r²SCAN gives Pt4RhBa2Sb3 in P-4m2 a plasma frequency of 3.62 eV, a rms Fermi velocity of 4.55 ×10⁵ m/s, a resistivity times mean free path of 18.3 ×10⁻¹⁶ Ω m², a lowest plasma frequency of 2.44 eV, a highest plasma frequency of 4.08 eV and a resistivity times mean free path along best axis of 14.8 ×10⁻¹⁶ Ω m². r²SCAN predicts that Zr4GaC2Bi in P-6m2 has an energy of formation of -0.79 eV/atom. r²SCAN gives Al2Co6Hf3 in Im-3m a sizes of spin moments (with spin-orbit coupling, Hf) of 0.19 μB, a sizes of spin moments (with spin-orbit coupling, Co) of 1.12 μB and a net spin moment (with spin-orbit coupling) of 4.80 μB per formula unit. HSE06 gives Na2Ti(OH)6 in R-3 a calculated band gap of 5.23 eV. r²SCAN gives Hf3Cu4Si6 in I4/mmm a states at the Fermi level of 0.21 per eV per atom. r²SCAN predicts that ZrPaBa2O6 in P4/mmm has an absorption of a small sphere in water (400 to 700 nm) of 1.2 μm²/μm³ and an absorption of a small sphere in water (700 to 1350 nm) of 1.8 μm²/μm³. r2SCAN+rVV10 predicts that Ba3Si2P4 in C2/c has a distance to the next valence band of 0.23 eV. r2SCAN+U predicts that iron aluminate in I41/amd has an electron density of states mass of 0.78 m_e, an effective density of conduction states at 300 K of 1.7e+19 per cm³, a distance to the next conduction band of its spin of 0.20 eV, a hole mass of 5.0 m_e, a hole density of states mass of 4.4 m_e and an effective density of valence states at 300 K of 2.4e+20 per cm³. r²SCAN predicts that Sr2IrO8H8 in P21/c has an other spins edge below the valence band top of 0.26 eV and an other spins edge above the conduction band bottom of 2.62 eV. r2SCAN+rVV10 gives C15H19NO2S in P-1 an electron density of states mass of 11 m_e, an effective density of conduction states at 300 K of 8.6e+20 per cm³, a distance to the next conduction band of 0.01 eV, a hole mass of 19 m_e, a hole density of states mass of 10 m_e and an effective density of valence states at 300 K of 8.3e+20 per cm³. r²SCAN gives Sn2Ag2Ca2Ba in R-3m an electrons per atom (filled shells, Sn 5p) of 4.2 and a band centre from the Fermi level (filled shells, Sn 5p) of -1.66 eV. r²SCAN predicts that SnInFe3S2 in R-3m has a nearest neighbours (Fe–S) of 2.24 Å, a nearest neighbours (Fe–Sn) of 2.72 Å and a nearest neighbours (Fe–In) of 2.80 Å. r2SCAN+rVV10 gives Y6SbAs2Se3 in C2/m a calculated band gap of 0.00 eV. r²SCAN gives KNaGeF6 in Pnma a mean Bader charge (K) of 0.92 e, a mean Bader charge (Na) of 0.92 e, a mean Bader charge (Ge) of 2.79 e and a mean Bader charge (F) of -0.77 e. r2SCAN+U+rVV10 gives NiLiCs2Cl6 in P-3m1 a nearest neighbours (Ni–Cl) of 2.35 Å, a nearest neighbours (Li–Cl) of 2.50 Å and a nearest neighbours (Cs–Cl) of 3.52 Å. r²SCAN gives Eu2Mo3O12 in Pba2 a mean Bader charge (Eu) of 2.24 e, a mean Bader charge (Mo) of 2.75 e and a mean Bader charge (O) of -1.06 e.